compound & symmetry & case & functional & remark & result & expt. \\
\hline
HfNbAu & P4/nmm & neutral Nb vacancy, 24-atom cell, from the pure elements & DFT-PBEsol & - & defect formation energy 2.84 eV & - \\
Cr2GaC & R3m & - & DFT-PBEsol & - & K$_0$ 208 GPa & Cr2GaC (MAX phase, P63/mmc): bulk modulus 188 GPa \\
La$_4$YSn$_3$ intermetallic & I4/mcm & (101)-oriented surface, t$_{film}$ = 5.6 Å & HISS & - & theoretical bandgap 0.00 eV & - \\
BaLa3Mg10Si6 & I4mm & - & DFT (r2SCAN) & - & mass per unit volume 3.430 g/cm^3; average nearest-neighbor distance ⟨d$_{NN}$⟩ 2.775 Å; lattice constant a 6.299 Å; unit-cell parameter c 23.56 Å; mean interatomic distance between lanthanum and its 12 nearest neighbouring atoms 3.453 Å; mean interatomic distance between barium and its 12 nearest neighbouring atoms 3.445 Å & - \\
IrCo$_2$Ni intermetallic & P$\bar{6}$m2 & - & DFT (LDA) & - & average DOS within approximately ±0.2 eV of the Fermi level 1.387 states/eV per atom; ⟨v$_F$⟩ 2.451 10⁵ m/s; spin polarization ratio near the Fermi energy -20.48 %; maximum spin magnetic moment on a single atom 1.634 Bohr magnetons & - \\
Mg$_5$Al$_9$ intermetallic & R$\bar{3}$m & - & optB86b-vdW & - & average DOS within approximately ±0.4 eV of the Fermi level 0.416 states/eV per atom & - \\
strontium indium arsenide Sr$_2$InAs$_2$ & Cc & neutral H interstitial defect ($\mathrm{H_{i}}$), 30-atom supercell, referenced to the pure elements & DFT (r2SCAN) & - & defect formation energy -0.31 eV & - \\
In2SSeTe & Cm & - & DFT (LDA) & doubtful: it includes the strain energy of another functional's geometry & formation energy from the elements -0.37 eV atom⁻¹ & - \\
Ca$_2$Zn$_4$InGa$_3$ intermetallic & P$\bar{4}$m2 & neutral Zn-site vacancy ($\mathrm{V_{Zn}}$) (site 1 of 3), supercell size: 30 atoms & DFT-PBEsol & - & average DOS within approximately ±0.4 eV of the Fermi level 0.366 states/eV per atom & - \\
BaTlO6I & P312 & neutral Cu interstitial, 27-atom cell, from the pure elements & r2SCAN+D3(BJ)-ATM & doubtful: a label or description may not fit the structure that was computed & defect formation energy 0.47 eV & - \\
nickel zinc silicide Ni$_3$ZnSi$_2$ & P6/mmm & neutral Zn-site vacancy ($\mathrm{V_{Zn}}$), supercell size: 36 atoms & MGGAC & - & average DOS within approximately ±0.4 eV of the Fermi level 0.430 states/eV per atom & - \\
hexagonal Rb$_2$GeF$_6$ & P6$_3$mc & Ba replacing Rb ($\mathrm{Ba_{Rb}}$) (site 1 of 2), 1 in every 8 substituted & AM05 & doubtful: it includes the strain energy of another functional's geometry & energy of substitution -1.07 eV & - \\
K2NiF4-type Ca$_2$SiO$_4$ & - & K replacing Ca ($\mathrm{K_{Ca}}$), 1 in every 10 substituted & DFT (r2SCAN) & doubtful: the moment doesn't fit the electron count, so bands are partly filled on this k-mesh & theoretical largest eigenvalue gap in the neighborhood of the Fermi level 4.933 eV; theoretical electronic gap between occupied and empty levels 0.000 eV & - \\
HfNbMnCo intermetallic & F$\bar{4}$3m & (110)-oriented surface, t$_{film}$ = 6.5 Å & DFT-PBEsol & - & total magnetic moment per atom 0.25 μB/atom & - \\
Fe2Te3Se & Pm & neutral Se-on-Te antisite (site 2 of 3), 24-atom cell, from the pure elements & AM05 & doubtful: it includes the strain energy of another functional's geometry & defect formation energy 0.03 eV & - \\
KAgCO3 & Ibca & - & hybrid DFT (HSE06) & - & theoretical largest eigenvalue gap in the neighborhood of the Fermi level 3.830 eV; theoretical electronic gap between occupied and empty levels 3.830 eV & - \\
Pd$_5$Ag intermetallic & P4/mmm & (101)-oriented surface, t$_{film}$ = 10.7 Å & HISS & doubtful: it includes the strain energy of another functional's geometry & surface energy γ 1.35 J m⁻² & - \\
Pd5SnGe & P4/mmm & - & r2SCAN+SOC & - & average DOS within approximately ±0.4 eV of the Fermi level 0.208 states/eV per atom & - \\
tantalum niobium sulfide TaNb$_3$S$_8$ & R$\bar{3}$m & - & rVV10 & - & formation energy from the elements -1.14 eV atom⁻¹ & - \\
VRu3Ge2 & P4/mmm & (101) surface, 8.5 Å film & hybrid DFT (HSE06) & doubtful & WF 4.35 eV & - \\
PdIn$_2$ intermetallic & I4/mcm & - & DFT (r2SCAN) & - & formation energy from the elements -0.44 eV atom⁻¹ & - \\
yttrium iron carbide Y$_2$FeC$_2$ & C2/m & - & DFT (r2SCAN) & - & lattice constant a 10.91 Å; length of lattice vector b 5.066 Å; unit-cell parameter c 6.681 Å & - \\
YScSb2 & P-3m1 & neutral Sc vacancy, 36-atom cell, from the pure elements & DFT-PBEsol & - & defect formation energy 4.19 eV & - \\
Co$_3$Zn intermetallic & P$\bar{6}$m2 & - & hybrid DFT (HSE06) & doubtful: the cells may be in different spin or electronic states, so their differences needn't come from the stated change & total magnetic moment per atom 1.32 μB/atom & - \\
potassium tantalum arsenide K$_7$TaAs$_4$ & Pmn2$_1$ & neutral As-site vacancy ($\mathrm{V_{As}}$) (8-fold site), 24-atom supercell, referenced to the pure elements & DFT-PBEsol & - & defect formation energy 3.24 eV & - \\
Al7RhNi6Ag2 & I-42m & - & MACE-MPA-0 (machine-learned potential) & - & K$_0$ 142 GPa & - \\
potassium lanthanum bromide K$_3$LaBr$_6$ & R$\bar{3}$ & (11$\bar{2}$0)-oriented surface, t$_{film}$ = 16.5 Å & DFT (r2SCAN) & - & conduction band minimum below the vacuum level 2.91 eV & - \\
La$_2$Cu$_2$Al$_3$Ga$_3$ intermetallic & C2 & - & MACE-MPA-0 (machine-learned potential) & - & average volume per atom 19.5 Å³/atom & - \\
barium manganese iron arsenide BaMnFeAs$_2$ & I$\bar{4}$m2 & - & DFT-PBEsol & doubtful & K$_0$ 53 GPa & - \\
Ca2Pd2Ga & C2/c & (010) surface, 5.6 Å film & DFT (r2SCAN) & - & average DOS within approximately ±0.2 eV of the Fermi level 0.541 states/eV per atom & - \\
Sn$_3$TaS$_6$Se$_2$ & Pm & two-dimensional structure, 1-layer slab & DFT (LDA) & - & average DOS within approximately ±0.2 eV of the Fermi level 0.146 states/eV per atom & - \\
SbTe & P$\bar{3}$m1 & Cr replacing Sb ($\mathrm{Cr_{Sb}}$) (site 3 of 3), 1 in every 18 substituted & rVV10 & - & total spin moment m$_s$ of the cell 3 Bohr magnetons; maximum spin magnetic moment on a single atom 3.359 Bohr magnetons & - \\